Simulation summary

PBEsol on HSE06 geometries predicts that Bi on Si's site next to a vacancy of Si in diamond cubic Si (Fd-3m) (charge 0, spin 1/2, about Cs symmetry, nucleus: Si with 3 Si at 2.34 to 2.35 Å, 3.85 Å from the atom with the most spin) (remark: the ground state is unsure; may be spin-contaminated) has a site spin magnetisation (Voronoi-cell integration) of -0.092 electrons. r²SCAN on HSE06 geometries gives Hg_C in cubic diamond (carbon) (charge 0, spin 1, about C2v symmetry, nucleus: C with 3 C at 1.49 to 1.50 Å and 1 Hg at 1.96 Å, with the most spin, mean of 2 alike) a site spin magnetisation (Voronoi-cell integration) of 0.422 electrons. PBEsol on HSE06 geometries gives the Ti_Hf–F_O complex in polar orthorhombic hafnia (Pca2₁) (charge +2, spin 1/2, on the O site with 3 Hf at a mean 2.10 Å, about C1 symmetry, nucleus: Hf with 7 O at 2.11 to 2.22 Å, 2.16 Å from the atom with the most spin) (remark: the electron may be partly the host's own) a site spin magnetisation (Voronoi-cell integration) of -0.006 electrons. r²SCAN on HSE06 geometries predicts that Mn_Ge in alpha-germanium (at the measured lattice, charge -1, spin 2, about Cs symmetry, nucleus: Ge with 3 Ge at 2.43 to 2.44 Å and 1 Mn at 2.46 Å, 2.46 Å from the atom with the most spin) has a site spin magnetisation (Voronoi-cell integration) of -0.006 electrons. PBEsol on HSE06 geometries predicts that C on Si's site next to Si on C's site in 4H-SiC (P63mc) (4H polytype, charge +1, spin 1/2, on the hexagonal site of C and the quasi-cubic site of Si, about Cs symmetry, nucleus: Si with 3 C at 1.85 to 1.87 Å and 1 Si at 2.26 Å, 2.26 Å from the atom with the most spin, mean of 2 alike) has a site spin magnetisation (Voronoi-cell integration) of 0.081 electrons. DD-PBE0 on HSE06 geometries gives Re on Si's site in β-Si3N4 (P63/m) (charge 0, spin 1/2, about Cs symmetry, nucleus: Si with 4 N at 1.72 to 1.74 Å, 3.31 Å from the atom with the most spin, mean of 2 alike) a site spin magnetisation (Voronoi-cell integration) of 0.008 electrons. r²SCAN on HSE06 geometries gives Ru_Ti in rutile titania (P4₂/mnm) (charge +1, spin 3/2, about D2h symmetry, nucleus: Ti with 6 O at 1.93 to 2.02 Å, 3.59 Å from the atom with the most spin, mean of 4 alike) a site spin magnetisation (Voronoi-cell integration) of 0.008 electrons. PBEsol on HSE06 geometries gives the Vac_In–N_P complex in ZB indium(III) phosphide (charge -2, spin 1/2, about Cs symmetry, nucleus: P with 3 In at 2.55 to 2.56 Å, with the most spin) a site spin magnetisation (Voronoi-cell integration) of 0.578 electrons. DD-PBE0 on HSE06 geometries predicts that the Mg_Ga–Fe_Ga complex in hexagonal gallium(III) nitride (charge 0, spin 2, about Cs symmetry, nucleus: Fe with 4 N at 1.85 to 1.93 Å, part of the defect and with the most spin) has a site spin magnetisation (Voronoi-cell integration) of 3.606 electrons. PBEsol on HSE06 geometries gives the Vac_O–Ti_Hf complex in hafnon (hafnium orthosilicate) (charge -2, spin 1, about Cs symmetry, nucleus: Si with 3 O at 1.69 to 1.70 Å, 2.85 Å from the atom with the most spin) a site spin magnetisation (Voronoi-cell integration) of 0.080 electrons. DD-PBE0 on HSE06 geometries gives the Ga_As–B_Ga complex in ZB gallium(III) arsenide (charge -1, spin 1/2, about Cs symmetry, nucleus: Ga with 1 B at 2.12 Å and 3 Ga at 2.43 to 2.54 Å, part of the defect and with the most spin) a site spin magnetisation (Voronoi-cell integration) of 0.200 electrons. PBEsol on HSE06 geometries predicts that Hf on La's site next to a vacancy of La in hexagonal La2O3 (P-3m1) (charge +1, spin 1/2, about C1 symmetry, nucleus: La with 8 O at 2.29 to 2.95 Å, 2.79 Å from the atom with the most spin) (remark: a lower, rearranged state exists) has a site spin magnetisation (Voronoi-cell integration) of 0.002 electrons. DD-PBE0 on HSE06 geometries gives Ir on Al's site in wurtzite AlN (P63mc) (charge -2, spin 1, about C3v symmetry, nucleus: Ir with 4 N at 2.03 to 2.25 Å, part of the defect and with the most spin) a site spin magnetisation (Voronoi-cell integration) of 1.328 electrons. DD-PBE0 on HSE06 geometries gives Rh_Hf in ordered Hf₀.₅Zr₀.₅O₂ (Pc) (polar orthorhombic phase, Hf and Zr in alternate (001) planes, charge +1, spin 1, about C1 symmetry, nucleus: Hf with 7 O at 2.02 to 2.40 Å, 3.43 Å from the atom with the most spin) a site spin magnetisation (Voronoi-cell integration) of 0.001 electrons. HSE predicts that the Liᵢ–B_Si complex in low quartz (silicon dioxide) (charge -1, spin 1/2, about C1 symmetry, nucleus: Si with 4 O at 1.66 to 1.75 Å and 1 Li at 2.60 Å, with the most spin) (remark: this charge is never the stable one) has a site spin magnetisation (Voronoi-cell integration) of 0.404 electrons, a s-orbital spin population in the atom's PAW sphere of 0.078 electrons, an atomic p spin population ρp (PAW sphere) of 0.093 electrons and a d contribution to the site's PAW-sphere spin magnetisation of 0.027 electrons. DD-PBE0 on HSE06 geometries gives the Vac_Si–Sn_Ge complex in zinc-blende Si₀.₅Ge₀.₅ (an ordered alloy, charge +1, spin 1/2, about Cs symmetry, nucleus: Si with 4 Ge at 2.39 to 2.40 Å, 2.4 Å from the atom with the most spin, mean of 2 alike) (remark: sensitive to the k-mesh) a site spin magnetisation (Voronoi-cell integration) of 0.035 electrons.